Computed values

| compound | symmetry | system | functional | result |
|---|---|---|---|---|
| HfPt<sub>3</sub>S<sub>8</sub> | P-3m1 | - | SG4 | calculated direct band gap 0.981 eV |
| LiAgTa<sub>2</sub>S<sub>6</sub> | R3 | - | r²SCAN | hole conductivity effective mass (directional harmonic mean) 0.926 m_0 |
| MgCu<sub>2</sub>SnSe<sub>3</sub>Te | Cm | - | SevenNet-l3i5 (machine-learned potential) | heat of formation -0.46 eV/atom |
| AuCu | P-6m2 | - | HSE | near-Fermi-level density of states (DOS, window half-width ≈ 0.2 eV) 0.223 states/eV per atom; average Fermi velocity 14.77 10⁵ m/s |
| Ta<sub>4</sub>PdPt<sub>5</sub> | Amm2 | - | r²SCAN+SOC | volume per atom 15.9 Å³/atom |
| InB<sub>3</sub>P<sub>4</sub> | Cm | - | r²SCAN | heat of formation -0.11 eV/atom |
| HfV2WO10 | P4 | - | HSE | calculated direct band gap 2.629 eV |
| rutile-type iridium oxide | - | [100] axis strained by +2%, remaining dimensions unchanged | SevenNet-0 (machine-learned potential) | E(ε) − E(0) 3.629 meV/atom; applied uniaxial stress (σ > 0 for tension) 5.259 GPa |